Computed values

tetragonal ordered Rb0.5K1.5S (P-4m2, no. 115) was studied in MACE-MPA-0 (machine-learned potential) (remark: without LO-TO splitting), where its highest zone-center phonon equals 169 cm-1.
tetragonal Al2FeRh3 (P4/mmm, no. 123) was studied in DFT (LDA), where its density of states within about 0.4 eV of the Fermi level equals 0.542 states/eV per atom, its spin polarisation near the Fermi level equals -46.77 % and its largest spin moment on one atom equals 2.984 μB.
tetragonal Au2RuV (P4/mmm, no. 123) was studied in DFT (LDA) (remark: doubtful), where its density of states within about 0.4 eV of the Fermi level equals 0.838 states/eV per atom, its spin polarisation near the Fermi level equals 66.47 % and its largest spin moment on one atom equals 1.529 μB.
hexagonal zirconium disilicide (ZrSi2) (P6/mmm, no. 191) was studied in DFT-HSE06 (remark: doubtful: it includes the strain energy of another functional's geometry), where its energy relative to the Cmcm structure equals 416.2 meV/atom.
Within HSE06+BSE, ZrGeO4 (I-4m2) is found to have a binding energy of the lowest direct exciton of 0.685 eV, an energy of the lowest bright exciton of 4.470 eV and a refractive index at 589 nm with excitons of 2.055.
Within DFT-PBEsol, Ti2CSi (Imm2) (remark: doubtful: the cells may differ in a second way, such as a distortion that only some of them made, so their differences needn't come from the stated change) is found to have a density of states within about 0.2 eV of the Fermi level of 0.888 states/eV per atom, a mean Fermi velocity of 2.082 10⁵ m/s, a Drude plasma energy (mean over directions) of 3.402 eV and a resistivity times mean free path, ρλ (mean over directions) of 10.90 10⁻¹⁶ Ω m².
Within rVV10, monoclinic C2H3AgClN (P21/m, no. 11) (external pressure of 6 GPa) is found to have a lowest optical phonon at the zone centre (negative if imaginary) of 40.16 cm⁻¹.
rhombohedral Bi2GeSnTe5 (R3m, no. 160) (ε = +2.4% along [1-100], all other strain components zero) was studied in r²SCAN+rVV10 (remark: without LO-TO splitting), where its highest zone-center phonon equals 170 cm-1.
ThNBr (P4/nmm) (-1% biaxial strain in the (001) plane) was studied in DFT-r2SCAN, where its strain normal to the (001) plane equals 3.214 %.
monoclinic ordered PSeBr0.75Cl0.25 (Cm, no. 8) was studied in TASK, where its electron effective mass equals 0.42 m_e.
tetragonal AlBP2 (P-4m2, no. 115) (+1% equibiaxial strain in (001), other strain components zero) was studied in DFT-HSE06, where its calculated smallest direct gap equals 1.598 eV.
hexagonal SeTi2 (P63/mmc, no. 194) (ε_biax = -3.6% in the (0001) plane) was studied in rev-vdW-DF2, where its lowest optical phonon at the zone centre (negative if imaginary) equals 95.52 cm⁻¹.